Simulation summary

The (110) facet of VIrCoAl [F-43m] (thickness t = 4.2 Å) was studied in PBEsol, where its density of states within about 0.2 eV of the Fermi level equals 1.091 states/eV per atom and its largest spin moment on one atom equals 0.000 μB.

Within MS-B86bl, a Va_Ag⁰ center in AgInBi [F-43m] (24 atoms per supercell, pure elements as reference) is found to have a formation energy of 0.2 eV.

A 2D slab of CaTlI3 [P21/m] (4 ML) was studied in vdW-DF-cx, where its electron effective mass equals 1.31 m_e.

Fe3Al [Cmcm] was studied in PET-OMat-S (machine-learned potential), where its volume equals 12 Å³/atom.

A neutral H vacancy in Ti3SnH [Pm-3m] (35-atom cell) was studied in r2SCAN, where its mean outward shift of the defect site's first shell of neighbours equals -0.005 Å and its largest shift of a host atom equals 0.009 Å.

The (100) facet of FrAuI2Cl [I4/mmm] (thickness t = 12.2 Å) was studied in PET-MAD-S 1.6 (machine-learned potential), where its surface energy equals 0.2 J/m2.

The (110) facet of TiAuAl [F-43m] (thickness t = 10.7 Å) was studied in r2SCAN, where its mean distance to the nearest neighbour equals 2.578 Å, its distance between the film's outermost nuclei equals 8.559 Å and its shortest distance between two atoms equals 2.527 Å.

MgAuCuO4 [Imma] was studied in HSE12, where its computed gap between filled and empty levels equals 1.955 eV.